Simulation summary

Compound  Space group  Case  Method  Result
WNi12Zn3  P4/mmm, #123  -  AM05  D(E) averaged from about 0.4 eV below to about 0.4 eV above EF 1.024 states/eV per atom; degree of spin polarisation around EF -28.53 %; maximum local spin moment 0.413 μB
Pt5SSe9  P3m1  neutral Se vacancy (site 9 of 9), 60-atom cell  LDA  D(E) averaged from about 0.4 eV below to about 0.4 eV above EF 0.265 states/eV per atom